First-principles data

DFT-LDA predicts that the (110) surface of In2PBi (space group I-42d) (slab thickness = 6.7 Å) has a surface energy per unit area of 0.6 J m⁻².
SCAN+rVV10 gives the (100) surface of Y2Se2Te (space group Immm) (slab thickness = 8.4 Å) (remark: doubtful: it includes the strain energy of another functional's geometry) a surface energy per unit area of 0.9 J m⁻².
r²SCAN+rVV10 gives the (11-20) surface of Pb2SnSSe2 (space group P-3m1) (slab thickness = 8.5 Å) (remark: doubtful: it includes the strain energy of another functional's geometry) a surface energy per unit area of 0.4 J m⁻².
HSE06 hybrid DFT predicts that the (10-11) surface of NiCu2Sn4 (space group R-3m) (10.8 Å film) (remark: doubtful: it includes the strain energy of another functional's geometry) has a surface energy per unit area of 0.7 J m⁻².